r2SCAN+rVV10 predicts that C15H13Br3N2O3 (P-1) has an avg. Bader vol. (C) of 9.7 Å³, an avg. Bader vol. (H) of 5.6 Å³, an avg. Bader vol. (O) of 16.0 Å³, an avg. Bader vol. (N) of 11.8 Å³ and an avg. Bader vol. (Br) of 36.7 Å³.
r2SCAN gives Hf2CoRhSb2 (Pm) a conduction-band effective mass 2° off the bc-plane normal of 1.1 mₑ, an effective mass of electrons along the crystallographic b axis of 1.7 mₑ and an electron mass 2° off the c-axis of 2.7 mₑ.